| Formula | System | Functional | Remark | Dissociation energy at 0 K [eV] |
|---|---|---|---|---|
| gas-phase dissociation PMe3⁺ → PMe2⁺ + CH3 | - | ωB97M-V//ωB97X-D3(BJ) | not checked against measurements | 3.12 |
| the gas-phase dissociation AlFI2⁺ → AlI2⁺ + F | - | ωB97M-V//ωB97X-D3(BJ) | not checked against measurements | 3.85 |
| gas-phase dissociation ZrCl2(OtBu)⁻ → ZrCl2 + OtBu⁻ | - | ωB97M-V//ωB97X-D3(BJ) | not checked against measurements | 4.57 |
| gas-phase reaction LaCl2(SH)⁻ → LaCl2 + SH⁻ | - | ωB97M-V//ωB97X-D3(BJ) | not checked against measurements | 3.08 |
| reaction Ru(CO)3(NH3)⁺(g) → Ru(CO)3(g) + NH3⁺(g) | - | ωB97M-V//ωB97X-D3(BJ) | not checked against measurements | 5.04 |
| the gas-phase dissociation MoOBr2⁺ → MoBr2⁺ + O | - | ωB97M-V//ωB97X-D3(BJ) | not checked against measurements | 5.90 |
| gas-phase bond cleavage in ZnHI⁻ yielding ZnH + I⁻ | - | ωB97M-V//ωB97X-D3(BJ) | not checked against measurements | 0.92 |
| gas-phase reaction ZnFCl⁻ → ZnF⁻ + Cl | - | ωB97M-V//ωB97X-D3(BJ) | not checked against measurements | 3.43 |
| the gas-phase dissociation Pd(allyl)F⁺ → PdF + allyl⁺ | - | ωB97M-V//ωB97X-D3(BJ) | not checked against measurements; unsure, as CCSD(T) disagrees | 1.74 |
| CH3 neutral loss (OAc⁻ → CO2⁻, gas phase) | parent molecule: the neutral radical of the acetato ligand | ωB97M-V//ωB97X-D3(BJ) | not checked against measurements | 3.14 |
| the gas-phase dissociation OPh⁻ → Ph⁻ + O | parent molecule: phenoxyl radical | ωB97M-V//ωB97X-D3(BJ) | not checked against measurements | 6.58 |
| gas-phase bond cleavage in SbClBr2⁻ yielding SbBr2 + Cl⁻ | - | ωB97M-V//ωB97X-D3(BJ) | not checked against measurements | 1.71 |
| gas-phase dissociation InMe2(NHtBu)⁺ → InMe2 + NHtBu⁺ (rearranged) | - | ωB97M-V//ωB97X-D3(BJ) | not checked against measurements | 0.71 |
| gas-phase dissociation Mo(MeCp)(CO)⁺ → Mo(CO) + MeCp⁺ | - | ωB97M-V//ωB97X-D3(BJ) | not checked against measurements; a ground state's spin is unsure | 5.88 |
| gas-phase dissociation AlMe(O2CH)⁺ → Al(O2CH) + CH3⁺ | - | ωB97M-V//ωB97X-D3(BJ) | not checked against measurements | 5.28 |
| gas-phase dissociation C2F5CH=CH2⁻ (much stretched) → CH2CHCF2⁻ + CF3 | parent molecule: 3,3,4,4,4-pentafluoro-1-butene | ωB97M-V//ωB97X-D3(BJ) | not checked against measurements; the ion is at best metastable; a dipole-bound anion wouldn't show in this basis | 2.76 |